At the r²SCAN+U+rVV10 level, MnCH3PO3·H2O in Pmn21 shows a calculated VBM–CBM gap of 4.07 eV. At the GGA-PBEsol level, a (110)-oriented surface of cubic rhodium indium telluride (Rh₃In₅Te₂) in I4̄3m shows a surface energy per unit area of 0.85 J m-2. At the r²SCAN level, monoclinic H1 I5 Mo3 O1 in C2/c shows a bulk modulus B of 9 GPa. At the r²SCAN+rVV10 level, a (021)-oriented surface of orthorhombic zinc palladium fluoride (ZnPd₃F₈) in Cmmm (remark: may be polar) shows a surface energy per unit area of 0.93 J m-2. At the r²SCAN level, rhombohedral magnesium vanadium oxide (MgV₂O₆) in R3̄ shows a calculated VBM–CBM gap of 2.83 eV. According to r²SCAN, hexagonal C2 Sb1 Zr3 in P6₃/mmc has a formation energy of -0.95 eV per atom. At the r²SCAN level, the (001) surface of LiCu3Si in Cmcm (remark: on (001), nearest to Cu and Li) shows a kinetic barrier to dissociation of surface-bound NH₃ with the r2SCAN meta-GGA of 1.42 eV, a kinetic barrier to dissociative adsorption of NH₃ gas with the r2SCAN meta-GGA of 0.68 eV, a r2SCAN dissociative adsorption energy of NH₃ (adjacent fragments) of -0.16 eV and a r2SCAN TS energy for NH₃ dissociation relative to the gas-phase molecule and clean surface of 0.68 eV. At the r²SCAN level, AlTaO4 in I41md shows a modulus of rigidity of 129 GPa and a tensile modulus of 328 GPa. According to r²SCAN, orthorhombic Co-Pt compound Co₅Pt₄ in Cmcm has a crystallographic density Dx of 15.13 g cm⁻³ and a Fermi-level density of states of 0.63 per eV per atom. According to HSEsol, monoclinic zinc aluminum selenide (Zn₂Al₂Se₅) in P2₁ has a net spin moment of 0.00 μB per atom. According to r²SCAN+rVV10, orthorhombic bismuth indium telluride (BiInTe) in Pnma has a particle elongation (Gibbs–Wulff construction) of 1.06, a flatness of the Wulff construction of 1.36, a Wulff area fraction of the main facet family of 46 %, a surface energy weighted by Wulff facet area fractions of 0.48 J m-2, a formation energy E_f of 5 nm NPs of -0.167 eV per atom and a particle sphericity from the Wulff construction of 0.91. According to r²SCAN, triclinic Al8 C1 N4 O4 in P1 has a formation energy of -2.10 eV per atom. At the r²SCAN level, the (010) surface of GdCuHg10Se4S8 in P1 shows a surface energy per unit area of 0.24 J m-2. According to r²SCAN, tetragonal Au-In compound Au₂In in I4/mmm has a net spin moment of 0.00 μB per atom. At the GGA-PBEsol level, tetragonal Ca-Y-Ni-Ga compound CaYNiGa₃ in I4̄m2 shows a net spin moment of 0.00 μB per atom. According to r²SCAN, tetragonal titanium zinc antimonide (Ti₂ZnSb₃) in P4₂/nmc has a modulus of rigidity of 60 GPa and a tensile modulus of 148 GPa. At the r²SCAN+rVV10 level, wulfenite (PbMoO₄) shows a formation energy of -2.00 eV per atom. As measured, it has a formation enthalpy of -1051.9 kJ/mol (wulfenite, 298.15 K). According to r²SCAN, trigonal Au2 Ca2 Cl1 O4 Y1 in P3̄m1 (remark: with spin-orbit coupling) has an energy above the convex hull of competing phases of 51 meV atom⁻¹. According to r²SCAN, a (001)-oriented surface of triclinic vanadium sulfide (V₁₁S₁₆) in P1̄ has a surface energy per unit area of 0.48 J m-2. At the r²SCAN level, C at an interstitial site in tetragonal Zr-Ti-Pd-Al compound Zr₃Ti₃Pd₁₆Al₇ in P4/mmm shows a C–host binding energy for a single guest atom of 1.94 eV, a volume change on inserting one C atom of 1.0 Å³ and a total magnetic moment of the cell with one extra C atom relative to the pristine cell of 0.00 Bohr magnetons. According to r²SCAN+rVV10, orthorhombic magnesium aluminum telluride (MgAl₂Te₄) in Pna2₁ has an atomic volume of 32.4 Å^3/atom. According to r²SCAN, the orthorhombic C1 Si1(100) surface in Pnnm has a surface energy per unit area of 2.34 J m-2. Measurements on C1 Si1 (phase not stated) find a mean surface energy of 2.8 J/m² (ceramic). At the r²SCAN+rVV10 level, Sr9In2As6Te3 in Aem2 shows a crystallographic density Dx of 4.75 g cm⁻³, an energy above the convex hull of competing phases of 42 meV atom⁻¹ and a cohesion energy of 3.85 eV per atom. According to r²SCAN, orthorhombic As1 Nb1 O5 in Pna2₁ has a formation energy of -2.10 eV per atom.